Relaxed structures from a DFT study of S on Si's site at the 30° Shockley partial in Si (Fd-3m)

They can include metastable forms and reference structures, such as a clean host or a free molecule. Learned potentials proposed many of the starting structures, and made any amorphous part.

The defect in the perfect supercell (SSi575, charge +2), relaxed in r2SCAN:
576
Lattice="20.0042 -18.8602 0 20.0042 18.8602 0 0 0 15.3993" pbc="T T T"
Si 20.005 -16.5 -0.001
Si 22.228 -15.716 -0.001
Si 15.558 -13.357 -0.002
Si 17.781 -12.573 -0.001
Si 24.449 -12.574 -0.001
Si 11.114 -10.215 -0.001
Si 17.78 -10.215 -0.002
Si 24.444 -10.217 -0.002
Si 13.336 -9.429 -0.001
Si 20.003 -9.429 -0.001
Si 26.67 -9.433 0.003
Si 13.335 -7.072 -0.001
Si 20.002 -7.072 -0.001
Si 8.891 -6.287 -0.001
Si 15.558 -6.286 -0.001
Si 22.225 -6.285 -0.001
Si 28.903 -6.266 0.025
Si 8.891 -3.93 -0.001
Si 15.557 -3.929 -0.001
Si 22.222 -3.928 -0.001
Si 28.875 -3.915 0
Si 35.576 -3.914 0.015
Si 31.101 -3.158 0.025
Si 4.449 -3.143 -0.001
Si 11.113 -3.145 -0.001
Si 17.779 -3.142 -0.001
Si 24.443 -3.139 0.001
Si 4.446 -0.786 -0.001
Si 11.113 -0.788 -0.001
Si 17.78 -0.785 -0.001
Si 24.445 -0.782 -0.001
Si 37.789 -0.78 0.001
Si 0.005 0.003 -0.001
Si 6.669 -0.001 -0.001
Si 13.335 -0.003 -0.001
Si 20.002 0.001 -0.001
Si 26.666 0.005 0.001
Si 33.343 0.003 0.004
Si 6.667 2.356 -0.001
Si 13.336 2.354 0
Si 20.004 2.358 -0.001
Si 26.67 2.362 -0.001
Si 33.341 2.363 -0.001
Si 8.889 3.139 -0.001
Si 15.557 3.14 0
Si 22.226 3.144 -0.001
Si 28.893 3.144 -0.001
Si 35.564 3.145 -0.001
Si 8.886 5.496 0.001
Si 15.562 5.498 0.001
Si 22.228 5.501 0
Si 28.896 5.502 -0.001
Si 11.111 6.27 0
Si 17.784 6.282 -0.001
Si 24.45 6.287 -0.001
Si 31.118 6.288 -0.001
Si 11.103 8.628 0.015
Si 17.79 8.639 0.002
Si 24.451 8.644 -0.001
Si 20.01 9.429 -0.001
Si 26.674 9.429 -0.001
Si 20.009 11.785 0.001
Si 26.672 11.787 -0.001
Si 22.231 12.575 0
Si 22.23 14.932 0
Si 17.797 15.725 0
Si 13.372 11.763 0.06
Si 18.895 -15.714 1.924
Si 18.893 -13.357 1.923
Si 25.557 -13.362 1.925
Si 14.448 -12.573 1.924
Si 21.116 -12.572 1.924
Si 14.447 -10.215 1.923
Si 21.114 -10.215 1.923
Si 27.775 -10.223 1.928
Si 10.002 -9.43 1.924
Si 16.67 -9.429 1.924
Si 23.337 -9.43 1.924
Si 10.001 -7.073 1.924
Si 16.67 -7.072 1.924
Si 23.343 -7.073 1.919
Si 29.996 -7.086 1.94
Si 12.225 -6.287 1.924
Si 18.892 -6.285 1.924
Si 25.569 -6.283 1.923
Si 32.2 -6.266 1.933
Si 5.558 -3.93 1.924
Si 12.224 -3.93 1.924
Si 18.89 -3.927 1.924
Si 25.555 -3.927 1.924
Si 32.239 -3.915 1.94
Si 7.78 -3.144 1.924
Si 14.447 -3.144 1.924
Si 21.112 -3.141 1.925
Si 27.773 -3.136 1.934
Si 34.459 -3.132 1.934
Si 1.112 -0.784 1.924
Si 7.779 -0.787 1.924
Si 14.447 -0.787 1.924
Si 21.113 -0.784 1.924
Si 27.78 -0.78 1.924
Si 34.456 -0.776 1.928
Si 3.335 0 1.924
Si 10.002 -0.002 1.924
Si 16.668 0 1.925
Si 23.335 0.002 1.925
Si 30.006 -0.009 1.923
Si 36.68 0.006 1.926
Si 3.333 2.357 1.924
Si 10.001 2.355 1.924
Si 16.67 2.358 1.925
Si 23.337 2.359 1.925
Si 30.01 2.354 1.919
Si 36.676 2.363 1.925
Si 5.556 3.141 1.924
Si 12.224 3.138 1.924
Si 18.892 3.142 1.924
Si 25.559 3.145 1.925
Si 32.229 3.145 1.924
Si 12.223 5.496 1.927
Si 18.895 5.499 1.925
Si 25.561 5.502 1.924
Si 32.229 5.503 1.923
Si 7.776 6.28 1.926
Si 14.441 6.291 1.916
Si 21.117 6.286 1.924
Si 27.784 6.286 1.924
Si 21.119 8.643 1.925
Si 27.784 8.644 1.924
Si 14.45 8.657 1.928
Si 9.993 9.42 1.934
Si 16.674 9.428 1.921
Si 23.34 9.43 1.924
Si 16.659 11.781 1.928
Si 23.339 11.787 1.925
Si 18.887 12.578 1.916
Si 25.562 12.573 1.924
Si 18.897 14.934 1.927
Si 21.12 15.719 1.924
Si 20.005 -16.5 3.849
Si 22.227 -15.716 3.849
Si 15.56 -13.356 3.849
Si 22.225 -13.359 3.849
Si 17.782 -12.571 3.849
Si 24.447 -12.575 3.849
Si 11.114 -10.215 3.849
Si 17.781 -10.214 3.848
Si 24.445 -10.218 3.849
Si 13.337 -9.43 3.849
Si 20.004 -9.429 3.848
Si 13.337 -7.072 3.849
Si 20.006 -7.072 3.846
Si 8.89 -6.287 3.85
Si 15.56 -6.286 3.849
Si 22.231 -6.285 3.846
Si 8.89 -3.93 3.849
Si 15.558 -3.929 3.849
Si 22.224 -3.928 3.848
Si 4.447 -3.144 3.849
Si 11.113 -3.145 3.849
Si 17.78 -3.141 3.85
Si 24.445 -3.141 3.85
Si 4.445 -0.787 3.849
Si 11.113 -0.787 3.849
Si 24.448 -0.784 3.848
Si 0.003 0.003 3.849
Si 6.668 -0.002 3.849
Si 13.335 -0.002 3.849
Si 20.002 0.001 3.85
Si 26.669 0.003 3.85
Si 6.666 2.355 3.849
Si 13.335 2.356 3.849
Si 20.003 2.358 3.85
Si 26.672 2.36 3.849
Si 33.342 2.363 3.849
Si 8.889 3.139 3.849
Si 15.555 3.148 3.846
Si 22.226 3.144 3.85
Si 28.896 3.139 3.846
Si 35.565 3.147 3.849
Si 15.557 5.508 3.846
Si 22.227 5.501 3.85
Si 28.897 5.498 3.847
Si 17.781 6.286 3.848
Si 24.45 6.287 3.85
Si 31.118 6.287 3.849
Si 24.45 8.644 3.85
Si 20.005 9.431 3.848
Si 26.673 9.428 3.85
Si 13.346 11.78 3.849
Si 19.997 11.787 3.846
Si 22.222 12.575 3.846
Si 22.228 14.931 3.849
Si 26.667 -9.432 3.852
Si 26.667 -7.076 3.851
Si 28.885 -6.282 3.859
Si 28.891 -3.926 3.852
Si 35.57 -3.924 3.854
Si 31.11 -3.136 3.859
Si 17.78 -0.783 3.85
Si 31.12 -0.78 3.851
Si 37.789 -0.781 3.85
Si 33.341 0.007 3.852
Si 8.887 5.496 3.85
Si 11.11 6.28 3.85
Si 11.111 8.636 3.854
Si 17.784 8.643 3.85
Si 13.33 9.427 3.852
Si 26.671 11.786 3.85
Si 15.559 12.58 3.852
Si 17.787 15.723 3.85
Si 18.895 -15.714 5.774
Si 18.892 -13.357 5.774
Si 25.557 -13.362 5.774
Si 14.448 -12.571 5.774
Si 21.115 -12.572 5.774
Si 14.448 -10.214 5.774
Si 21.113 -10.215 5.774
Si 27.779 -10.222 5.774
Si 10.003 -9.431 5.774
Si 16.671 -9.429 5.774
Si 23.335 -9.43 5.774
Si 10.002 -7.073 5.774
Si 16.673 -7.071 5.774
Si 23.335 -7.073 5.774
Si 30.004 -7.078 5.774
Si 12.225 -6.287 5.774
Si 18.897 -6.285 5.774
Si 25.556 -6.284 5.774
Si 32.22 -6.281 5.774
Si 5.556 -3.93 5.774
Si 12.224 -3.929 5.774
Si 18.892 -3.928 5.774
Si 25.556 -3.928 5.774
Si 32.233 -3.926 5.774
Si 7.779 -3.145 5.774
Si 14.447 -3.143 5.774
Si 21.114 -3.142 5.774
Si 27.776 -3.138 5.774
Si 34.453 -3.136 5.774
Si 1.113 -0.784 5.774
Si 7.778 -0.788 5.774
Si 14.446 -0.786 5.774
Si 21.114 -0.785 5.774
Si 27.782 -0.782 5.774
Si 34.456 -0.779 5.774
Si 3.336 0 5.774
Si 10.001 -0.003 5.774
Si 16.667 0.005 5.774
Si 23.337 0.001 5.774
Si 30.003 0.004 5.774
Si 36.678 0.006 5.774
Si 3.333 2.357 5.774
Si 10 2.354 5.774
Si 16.667 2.365 5.774
Si 23.338 2.358 5.774
Si 30.008 2.361 5.774
Si 36.676 2.362 5.774
Si 5.556 3.141 5.774
Si 12.223 3.139 5.774
Si 18.891 3.145 5.774
Si 25.56 3.144 5.774
Si 32.229 3.147 5.774
Si 12.224 5.496 5.774
Si 18.892 5.502 5.774
Si 25.562 5.501 5.774
Si 32.23 5.504 5.774
Si 7.776 6.282 5.774
Si 14.444 6.286 5.774
Si 21.114 6.288 5.774
Si 27.786 6.282 5.774
Si 14.45 8.642 5.774
Si 21.115 8.645 5.774
Si 27.786 8.641 5.774
Si 9.995 9.426 5.774
Si 16.67 9.43 5.774
Si 23.338 9.43 5.774
Si 16.673 11.786 5.774
Si 23.331 11.787 5.774
Si 18.893 12.577 5.774
Si 25.556 12.573 5.774
Si 18.897 14.933 5.774
Si 21.119 15.719 5.774
Si 20.005 -16.5 7.698
Si 22.227 -15.716 7.698
Si 15.56 -13.356 7.699
Si 22.225 -13.359 7.698
Si 17.782 -12.571 7.699
Si 24.447 -12.575 7.698
Si 11.114 -10.215 7.699
Si 17.781 -10.214 7.699
Si 24.445 -10.218 7.698
Si 13.337 -9.43 7.699
Si 20.004 -9.429 7.699
Si 26.667 -9.432 7.696
Si 13.337 -7.072 7.698
Si 20.007 -7.072 7.701
Si 26.668 -7.076 7.697
Si 8.89 -6.287 7.698
Si 15.56 -6.286 7.698
Si 22.231 -6.285 7.701
Si 28.885 -6.282 7.689
Si 8.89 -3.93 7.698
Si 15.558 -3.929 7.698
Si 22.224 -3.928 7.699
Si 28.891 -3.926 7.696
Si 35.57 -3.924 7.693
Si 4.447 -3.144 7.699
Si 11.113 -3.145 7.698
Si 17.78 -3.141 7.698
Si 24.445 -3.141 7.698
Si 31.11 -3.136 7.689
Si 4.445 -0.787 7.699
Si 11.113 -0.787 7.698
Si 17.78 -0.783 7.697
Si 24.447 -0.784 7.699
Si 31.12 -0.78 7.697
Si 37.789 -0.781 7.697
Si 0.004 0.003 7.698
Si 6.668 -0.002 7.699
Si 13.335 -0.002 7.699
Si 20.002 0.001 7.698
Si 26.669 0.003 7.698
Si 33.341 0.006 7.696
Si 6.666 2.355 7.698
Si 13.335 2.356 7.698
Si 20.003 2.358 7.698
Si 26.672 2.36 7.699
Si 33.342 2.363 7.698
Si 8.889 3.139 7.698
Si 15.555 3.148 7.702
Si 22.226 3.144 7.698
Si 28.896 3.139 7.701
Si 35.565 3.147 7.698
Si 8.887 5.496 7.697
Si 15.557 5.508 7.702
Si 22.227 5.501 7.698
Si 28.897 5.498 7.701
Si 11.11 6.28 7.697
Si 17.781 6.286 7.7
Si 24.45 6.287 7.698
Si 31.118 6.287 7.699
Si 11.111 8.636 7.693
Si 17.784 8.643 7.697
Si 24.45 8.644 7.698
Si 13.33 9.427 7.696
Si 20.005 9.431 7.7
Si 26.673 9.428 7.698
Si 13.347 11.78 7.699
Si 19.997 11.787 7.702
Si 26.671 11.786 7.697
Si 15.56 12.58 7.696
Si 22.222 12.575 7.702
Si 22.228 14.931 7.698
Si 17.787 15.723 7.697
Si 18.895 -15.714 9.623
Si 18.893 -13.357 9.624
Si 25.557 -13.362 9.623
Si 14.448 -12.573 9.624
Si 21.116 -12.572 9.623
Si 14.447 -10.215 9.624
Si 21.114 -10.215 9.624
Si 27.775 -10.223 9.619
Si 10.002 -9.43 9.623
Si 16.67 -9.429 9.623
Si 23.337 -9.43 9.623
Si 10.001 -7.073 9.623
Si 16.67 -7.072 9.623
Si 23.343 -7.073 9.629
Si 29.996 -7.086 9.607
Si 12.224 -6.287 9.623
Si 18.892 -6.285 9.623
Si 25.569 -6.283 9.625
Si 32.2 -6.266 9.614
Si 5.558 -3.93 9.623
Si 12.224 -3.93 9.623
Si 18.89 -3.927 9.623
Si 25.555 -3.927 9.624
Si 32.238 -3.915 9.607
Si 7.78 -3.144 9.623
Si 14.447 -3.144 9.623
Si 21.112 -3.141 9.623
Si 27.773 -3.136 9.614
Si 34.459 -3.132 9.614
Si 1.112 -0.784 9.623
Si 7.779 -0.787 9.623
Si 14.447 -0.787 9.623
Si 21.113 -0.784 9.623
Si 27.78 -0.78 9.624
Si 34.456 -0.776 9.619
Si 3.335 0 9.623
Si 10.002 -0.002 9.623
Si 16.668 0 9.623
Si 23.335 0.002 9.623
Si 30.006 -0.009 9.625
Si 36.68 0.006 9.622
Si 3.333 2.357 9.623
Si 10.001 2.355 9.623
Si 16.67 2.358 9.623
Si 23.337 2.359 9.623
Si 30.01 2.353 9.629
Si 36.676 2.363 9.623
Si 5.556 3.141 9.623
Si 12.224 3.138 9.624
Si 18.892 3.142 9.623
Si 25.559 3.145 9.623
Si 32.229 3.145 9.623
Si 12.223 5.496 9.621
Si 18.895 5.499 9.622
Si 25.561 5.502 9.623
Si 32.229 5.503 9.624
Si 7.776 6.28 9.622
Si 14.441 6.291 9.631
Si 21.117 6.286 9.623
Si 27.784 6.286 9.623
Si 21.119 8.643 9.622
Si 27.784 8.644 9.623
Si 14.45 8.657 9.619
Si 9.993 9.42 9.614
Si 16.674 9.427 9.626
Si 23.34 9.43 9.623
Si 16.659 11.781 9.619
Si 23.339 11.787 9.623
Si 18.887 12.578 9.631
Si 25.562 12.573 9.623
Si 18.897 14.934 9.621
Si 21.12 15.719 9.623
Si 20.005 -16.5 11.548
Si 22.228 -15.716 11.549
Si 15.558 -13.357 11.549
Si 22.225 -13.359 11.549
Si 17.781 -12.573 11.548
Si 24.449 -12.574 11.548
Si 11.114 -10.215 11.548
Si 17.78 -10.215 11.549
Si 24.444 -10.218 11.549
Si 13.336 -9.43 11.548
Si 20.003 -9.429 11.548
Si 26.67 -9.433 11.544
Si 13.335 -7.072 11.548
Si 20.002 -7.072 11.548
Si 8.891 -6.287 11.548
Si 15.558 -6.286 11.548
Si 22.225 -6.285 11.548
Si 28.903 -6.266 11.522
Si 8.891 -3.93 11.548
Si 15.557 -3.929 11.548
Si 22.222 -3.928 11.548
Si 28.875 -3.915 11.548
Si 35.576 -3.914 11.533
Si 31.102 -3.158 11.523
Si 4.449 -3.143 11.548
Si 11.113 -3.145 11.548
Si 17.779 -3.142 11.548
Si 24.443 -3.139 11.547
Si 4.446 -0.786 11.548
Si 11.113 -0.788 11.548
Si 17.78 -0.785 11.548
Si 24.445 -0.782 11.549
Si 37.789 -0.78 11.546
Si 0.005 0.003 11.549
Si 6.669 -0.001 11.548
Si 13.335 -0.003 11.548
Si 20.002 0.001 11.548
Si 26.666 0.005 11.547
Si 33.343 0.003 11.544
Si 6.667 2.356 11.548
Si 13.336 2.354 11.548
Si 20.004 2.358 11.548
Si 26.67 2.362 11.548
Si 33.341 2.363 11.549
Si 8.889 3.139 11.549
Si 15.557 3.14 11.548
Si 22.226 3.144 11.548
Si 28.893 3.144 11.548
Si 35.564 3.145 11.548
Si 8.886 5.496 11.546
Si 15.562 5.498 11.547
Si 22.228 5.501 11.548
Si 28.896 5.502 11.548
Si 11.111 6.27 11.548
Si 17.784 6.282 11.548
Si 24.45 6.287 11.548
Si 31.118 6.288 11.548
Si 11.103 8.628 11.533
Si 17.79 8.639 11.546
Si 24.451 8.644 11.548
Si 20.01 9.429 11.548
Si 26.674 9.429 11.548
Si 13.372 11.762 11.487
Si 20.009 11.785 11.547
Si 26.672 11.787 11.548
Si 22.231 12.575 11.548
Si 22.23 14.932 11.548
Si 17.797 15.725 11.548
Si 26.672 -7.08 11.561
Si 31.125 -0.784 11.561
Si 13.322 9.406 11.571
Si 15.577 12.595 11.571
Si 18.891 -15.72 13.473
Si 18.889 -13.361 13.473
Si 25.563 -13.353 13.473
Si 14.448 -12.572 13.473
Si 21.113 -12.575 13.473
Si 14.447 -10.215 13.473
Si 21.111 -10.217 13.473
Si 27.776 -10.205 13.473
Si 10.002 -9.43 13.473
Si 16.67 -9.429 13.473
Si 23.335 -9.431 13.473
Si 10.002 -7.073 13.473
Si 16.669 -7.072 13.473
Si 23.333 -7.074 13.473
Si 29.935 -7.098 13.473
Si 12.224 -6.287 13.473
Si 18.892 -6.285 13.473
Si 25.556 -6.281 13.473
S 32.229 -6.287 13.474
Si 5.558 -3.93 13.473
Si 12.224 -3.93 13.473
Si 18.89 -3.928 13.473
Si 25.549 -3.925 13.474
Si 32.23 -3.855 13.474
Si 34.483 -3.157 13.473
Si 7.78 -3.145 13.473
Si 14.447 -3.144 13.473
Si 21.112 -3.141 13.473
Si 27.768 -3.133 13.473
Si 1.115 -0.782 13.473
Si 7.779 -0.787 13.473
Si 14.447 -0.787 13.473
Si 21.113 -0.784 13.473
Si 27.777 -0.777 13.473
Si 34.439 -0.783 13.473
Si 3.339 0.003 13.473
Si 10.002 -0.003 13.473
Si 16.668 0 13.473
Si 23.334 0.003 13.474
Si 30 0.002 13.474
Si 36.674 -0.008 13.473
Si 3.336 2.362 13.473
Si 10 2.354 13.473
Si 16.67 2.358 13.473
Si 23.337 2.359 13.473
Si 30.007 2.362 13.473
Si 36.669 2.354 13.473
Si 5.561 3.147 13.473
Si 12.224 3.135 13.473
Si 18.892 3.142 13.473
Si 25.559 3.145 13.473
Si 32.229 3.146 13.473
Si 12.224 5.493 13.473
Si 18.896 5.499 13.473
Si 25.561 5.502 13.473
Si 32.229 5.504 13.473
Si 7.787 6.29 13.473
Si 14.448 6.271 13.473
Si 21.117 6.286 13.473
Si 27.784 6.286 13.473
Si 14.466 8.629 13.474
Si 21.12 8.642 13.473
Si 27.785 8.644 13.473
Si 10.025 9.405 13.473
Si 16.684 9.421 13.473
Si 23.341 9.43 13.473
Si 16.692 11.775 13.473
Si 23.339 11.787 13.473
Si 18.909 12.579 13.473
Si 25.562 12.573 13.473
Si 18.901 14.935 13.473
Si 21.124 15.721 13.473
Si 22.225 -13.359 15.398
Si 26.672 -7.08 15.386
Si 31.125 -0.784 15.386
Si 13.322 9.407 15.376
Si 15.577 12.595 15.376
